DFT results

* Ge2Si3 (C2/m, no. 12), +2.4% biaxial strain in the (001) plane: DFT-PBEsol mean in-plane stress (negative in compression) 3.595 GPa
* t-hafnia, -3% biaxial strain in the (001) plane: DFT-PBEsol mean in-plane stress (negative in compression) -20.30 GPa
* Sn2Sb2Se5 (Cm), +1.6% biaxial strain in the (001) plane: DFT-PBEsol mean in-plane stress (negative in compression) 1.464 GPa
* Nb4AsP3 (C2), -3% biaxial strain in the (001) plane, other dimensions held: DFT (LDA) mean in-plane stress (negative in compression) -17.93 GPa
* Ga8Se5S3 (P3m1, no. 156), -3% biaxial strain in the (0001) plane: PBE+D3(BJ) mean in-plane stress (negative in compression) -4.029 GPa
* WCrTe4 (P-6m2, no. 187), -1.2% biaxial strain in the (0001) plane: rev-vdW-DF2 mean in-plane stress (negative in compression) -1.361 GPa
* BaSrZr2O6 (P4/mmm), +2.4% biaxial strain in the (001) plane: DFT-PBEsol mean in-plane stress (negative in compression) 7.867 GPa
* PtSn4 (Ccce, no. 68), +1.5% biaxial strain in the (001) plane: rSCAN mean in-plane stress (negative in compression) 1.773 GPa
* TiCoCu2 (P4mm, no. 99), +0.5% biaxial strain in the (001) plane: DFT-PBE (remark: doubtful) mean in-plane stress (negative in compression) 1.369 GPa
* FePb2TaO6 (Fm-3m, no. 225), -2% biaxial strain in the (111) plane: DFT-PBEsol mean in-plane stress (negative in compression) -6.034 GPa
* CsSnCl2Br (P4/mmm), +3% biaxial strain in the (001) plane, other dimensions held: DFT (r2SCAN) mean in-plane stress (negative in compression) 1.656 GPa
* MgCd5S3Te3 (Pm, no. 6), +3.6% biaxial strain in the (001) plane, other dimensions held: DFT-PBE mean in-plane stress (negative in compression) 3.050 GPa
* SrCaGa2H2F8 (I4/mmm, no. 139), -1% biaxial strain in the (100) plane: DFT-PBEsol mean in-plane stress (negative in compression) -1.761 GPa
* bixbyite indium(III) oxide, -3% biaxial strain in the (001) plane: DFT (r2SCAN) mean in-plane stress (negative in compression) -8.110 GPa
* Ca3In2As4 (Pnnm, no. 58), +3% biaxial strain in the (010) plane, other dimensions held: DFT-PBEsol mean in-plane stress (negative in compression) 3.062 GPa
* TaPbS2 (P63/mmc), -2.4% biaxial strain in the (0001) plane, other dimensions held: DFT-PBE mean in-plane stress (negative in compression) -5.304 GPa
* PdSeS (Pca2_1, no. 29), -1.5% biaxial strain in the (010) plane: rev-vdW-DF2 mean in-plane stress (negative in compression) -1.804 GPa
* Ge4Si (Imma, no. 74), -2.25% biaxial strain in the (010) plane: DFT-PBEsol mean in-plane stress (negative in compression) -3.947 GPa
* CuIn4AuSn4 (C2, no. 5), -0.75% biaxial strain in the (001) plane: DFT-PBEsol mean in-plane stress (negative in compression) -0.729 GPa
* SnGe3Te4 (Cm), +2.4% biaxial strain in the (001) plane, other dimensions held: DFT-PBEsol mean in-plane stress (negative in compression) 2.022 GPa
* Cd8Se5Te3 (P3m1), -3% biaxial strain in the (0001) plane, other dimensions held: DFT-PBEsol mean in-plane stress (negative in compression) -3.636 GPa
* beta-tridymite silica (P6_3/mmc, no. 194), -3% biaxial strain in the (11-20) plane, other dimensions held: DFT-PBE mean in-plane stress (negative in compression) -10.89 GPa
* Zr2WVO8 (Cmmm, no. 65), -1.5% biaxial strain in the (001) plane, other dimensions held: MACE-MPA-0 (machine-learned potential) mean in-plane stress (negative in compression) -5.840 GPa
* V3MoO6 (R3, no. 146), +2.4% biaxial strain in the (0001) plane: DFT (r2SCAN) mean in-plane stress (negative in compression) 5.174 GPa